{"formula": "a-Al0.9Sc0.1O1.5/GaN", "xc": "r²SCAN with hybrid band edges", "remark": "a learned potential made the glass; this method failed a lab check: barrier for electrons", "conduction band offset (insulator minus the semiconductor) [eV]": 2.425}
{"formula": "NbOs/a-ZrO2", "xc": "r2SCAN meta-GGA", "remark": "a learned potential made the glass; this method failed a lab check: effective work function on HfO₂", "Φ_m,eff [eV]": 4.178}
{"formula": "Sn(100) bonded to ZrO2(100) (polar orthorhombic hafnia type)", "xc": "r²SCAN+rVV10", "remark": "this method failed a lab check: a work of adhesion's change between two substrates", "W_sep [J m-2]": 0.54, "work of adhesion (capped at twice the metal surface energy) [J m-2]": 0.54, "equilibrium wetting angle θ_eq [deg]": 95}
{"formula": "crystalline Mo3NbC4 on amorphous ZrO2 with 4.5 O/nm² between them", "xc": "r2SCAN meta-GGA", "remark": "a learned potential made the glass", "work function of the metal surface exposed by separating the interface [eV]": 5.486}